Calculated properties

Crystal & Symmetry & Case & Theory & Remark & Result & lab value \\
\hline
Hf$_{2}$TaMoSi$_{2}$ & Pmc2$_{1}$ & - & r2SCAN meta-GGA & - & cell volume per atom 16.9 Å³/atom & - \\
beta-copper tetraborate & - & Si incorporated on the B sublattice (site 2 of 2), 1 out of 16 & r2SCAN+D3(BJ)-ATM & - & cell spin magnetic moment 3 Bohr magnetons; highest spin magnetic moment among all atomic sites 0.600 Bohr magnetons & - \\
CrSnO$_{2}$ & P6$_{3}$/mmc & Sb incorporated on the Sn sublattice, 1 out of 8 & DFT-LDA & - & DOS near E$_{F}$ (about ±0.4 eV) 0.199 states/eV per atom; spin polarisation in the vicinity of the Fermi level 43.97 %; cell spin magnetic moment 23.61 Bohr magnetons; highest spin magnetic moment among all atomic sites 2.830 Bohr magnetons & - \\
EuBi$_{2}$O$_{4}$Cl & P4/mmm & neutral Eu vacancy, periodic cell with 32 atoms & HSE06 hybrid DFT & - & cell spin magnetic moment 15 Bohr magnetons; highest spin magnetic moment among all atomic sites 5.957 Bohr magnetons & - \\
PbSn2S2Se & Cmc21 & (110) surface, 11.3 Å film & GGA-PBEsol & doubtful: the cell's symmetry or starting geometry may have kept it from a lower structure & electron affinity χ 3.72 eV & - \\
Zr$_{2}$TiVC$_{4}$ & R3m & Cr incorporated on the vanadium sublattice, 1 out of 4 & HSE06 hybrid DFT & - & DOS near E$_{F}$ (about ±0.4 eV) 0.163 states/eV per atom; spin polarisation in the vicinity of the Fermi level -15.10 %; cell spin magnetic moment 2.535 Bohr magnetons; highest spin magnetic moment among all atomic sites 2.477 Bohr magnetons & - \\
A15 Mo$_{3}$Ge & Pm$\bar{3}$n & Hf incorporated on the Mo sublattice, 1 out of 24 & r2SCAN+SOC & doubtful: it includes the strain energy of another functional's geometry & substitution energy -0.49 eV & - \\
HfTiFe2Ir2Ga2 & P-4m2 & In substituting for Ga (site 1 of 2), 1 in 8 & HISS & - & calculated largest E$_{g}$ near the Fermi energy 1.717 eV; calculated energy of the lowest unoccupied state relative to the highest occupied state 1.717 eV & - \\
Ti$_{3}$Ta$_{2}$Al$_{2}$C$_{3}$ & R3m & Hg incorporated on the Al sublattice (next to 6 Al, 3 Ta and 3 Ti), 1 out of 8 & HSE06 hybrid DFT & - & substitution energy 0.89 eV & - \\
Mo$_{5}$B$_{2}$P & I4/mcm & - & SOGGA11 & - & cell volume per atom 12.5 Å³/atom & - \\
(100)-oriented Ca$_{3}$Ag$_{2}$ surface & P4/mbm & 12.0 Å thin film & r2SCAN meta-GGA & - & DOS near E$_{F}$ (about ±0.2 eV) 0.646 states/eV per atom & - \\
Sc$_{3}$Rh$_{2}$In$_{3}$ & P$\bar{6}$2m & Sn incorporated on the In sublattice, 1 out of 9 & r2SCAN meta-GGA & - & DOS near E$_{F}$ (about ±0.4 eV) 0.574 states/eV per atom & - \\
(010)-oriented Cu$_{2}$SiTe$_{3}$ surface & Cc & 18.7 Å thin film & HSE06 hybrid DFT & - & calculated band gap 0.35 eV & - \\
(001)-oriented VB$_{3}$ surface & C2/m & 16.5 Å thin film & BLYP & - & calculated band gap 0.00 eV & - \\
As$_{2}$S$_{2}$Se & - & Pb incorporated on the As sublattice (site 2 of 2) in a sheet, 1 out of 8 & r2SCAN meta-GGA & - & unit cell dimension a 9.560 angstrom; lattice parameter b 11.94 angstrom; geometric thickness (center to center of the outermost atoms) 3.587 angstrom; average distance from the dopant site to its 3 nearest neighbors 2.737 angstrom; areal strain based on area per atom 0.983 % & - \\
TaW$_{2}$MoP$_{4}$ & P$\bar{6}$m2 & - & HSE06 hybrid DFT & - & DOS near E$_{F}$ (about ±0.4 eV) 0.319 states/eV per atom & - \\
TiCoCu$_{2}$ & P4/mmm & - & EAM (force field) & doubtful: the cell and its end members may not have kept one structure & TiCu$_{3}$–TiCo$_{3}$ mixing energy (Pm$\bar{3}$m endmembers as reference) 5.480 meV per atom & - \\
antifluorite sodium selenide & Fm$\bar{3}$m & - & DD-r2SCANH & - & calculated largest E$_{g}$ near the Fermi energy 4.033 eV; calculated energy of the lowest unoccupied state relative to the highest occupied state 4.033 eV & - \\
(10$\bar{1}$0)-oriented WRh$_{3}$ surface & P6$_{3}$/mmc & 14.1 Å thin film & GGA-PBEsol & - & DOS near E$_{F}$ (about ±0.2 eV) 0.844 states/eV per atom & - \\
Al$_{4}$TeSe$_{2}$S & P3m1 & I incorporated on the S sublattice, 1 out of 4 & rev-vdW-DF2 & doubtful: the cell, or its vacuum, may be too small for this result & substitution energy 1.42 eV & - \\
Rh5Al & - & (101) film, about 11 Å thick ({331} on the underlying cubic axes) & HSE06 hybrid DFT & - & calculated band gap 0.00 eV & - \\
cubic boron arsenide & - & - & HSE06 hybrid DFT & - & calculated band gap 1.89 eV & band gap = 1.82 eV (zincblende) \\
(010)-oriented AcLaS$_{4}$ surface & Cm & 12.9 Å thin film & HSE06 hybrid DFT & - & calculated band gap 2.73 eV & - \\
Ga$_{4}$Te$_{2}$SeS & - & neutral Ga vacancy (site 5 of 8) in a sheet, periodic cell with 32 atoms & TM & - & cell spin magnetic moment 1 Bohr magnetons; highest spin magnetic moment among all atomic sites 0.233 Bohr magnetons & - \\